## Hf₂SnSe₄Te₂ (P3m1, No. 156)
rev-vdW-DF2 results
density of states within about 0.2 eV of the Fermi level: 0.156 states/eV per atom

## Cr₃Se₄ (C2/m, No. 12), on the lattice of Cr3Te4
DFT (PBE) results
density of states within about 0.2 eV of the Fermi level: 0.352 states/eV per atom
spin polarisation near the Fermi level: 100 %
largest spin moment on one atom: 3.586 μB

## VNbO₄ (I4̄m2, No. 119)
DFT-LDA results
density of states within about 0.2 eV of the Fermi level: 0.620 states/eV per atom
spin polarisation near the Fermi level: 89.24 %
largest spin moment on one atom: 1.528 μB

## Li₃Nb₂Ir₃B (R3m, No. 160)
DFT (PBEsol) results
density of states within about 0.2 eV of the Fermi level: 0.522 states/eV per atom

## inverse Heusler Mn₂CoSi (F4̄3m, No. 216)
DFT (PBE) results
density of states within about 0.2 eV of the Fermi level: 0.752 states/eV per atom
mean Fermi velocity: 1.374 10⁵ m/s
spin polarisation near the Fermi level: 99.55 %
shear modulus (Hill average): 101.6 GPa
Young's modulus (Hill average): 263.6 GPa
elastic constant C11: 290.4 GPa

## omega-Ta (P6/mmm, No. 191)
RPBE results
density of states within about 0.2 eV of the Fermi level: 1.051 states/eV per atom
mean Fermi velocity: 4.458 10⁵ m/s

## CaAu₂Si₂ (I4/mmm, No. 139), at 6 GPa
DFT (PBE) results
density of states within about 0.2 eV of the Fermi level: 0.263 states/eV per atom

## Li₂Pt (P6/mmm, No. 191)
DFT (PBE) results
density of states within about 0.2 eV of the Fermi level: 0.235 states/eV per atom
mean Fermi velocity: 8.041 10⁵ m/s

## MoSnS₄ (P4̄m2, No. 115), on the lattice of HfSnS4
DFT-LDA results
density of states within about 0.2 eV of the Fermi level: 0.898 states/eV per atom

## L12 TiZn3 (Pm-3m)
DFT (PBEsol) results
density of states within about 0.2 eV of the Fermi level: 0.765 states/eV per atom
mean Fermi velocity: 3.670 10⁵ m/s
shear modulus (Hill average): 50.75 GPa
Young's modulus (Hill average): 132.9 GPa
elastic constant C11: 146.1 GPa
elastic constant C12: 101.0 GPa

## Tl₂SbBi (P4/mmm, No. 123)
DFT (PBE) results
density of states within about 0.2 eV of the Fermi level: 0.467 states/eV per atom

## rhombohedral V₂O₃, +1.2% uniaxial strain along [0001]
r²SCAN+rVV10 results
remark: doubtful
density of states within about 0.2 eV of the Fermi level: 0.499 states/eV per atom
spin polarisation near the Fermi level: 37.34 %

## NbMoS4 (P-6m2), +0.5% uniaxial strain along [11-20]
DFT-LDA results
density of states within about 0.2 eV of the Fermi level: 0.435 states/eV per atom

## ZrScInC (P6̄m2, No. 187)
DFT-LDA results
density of states within about 0.2 eV of the Fermi level: 0.627 states/eV per atom

## Cu₂Ag₅In₃ (Pm, No. 6), at 6 GPa
r2SCAN meta-GGA results
density of states within about 0.2 eV of the Fermi level: 0.290 states/eV per atom

## ZnGeSi₂N₄ (I4̄, No. 82)
DFT (PBE) results
density of states within about 0.2 eV of the Fermi level: 0.056 states/eV per atom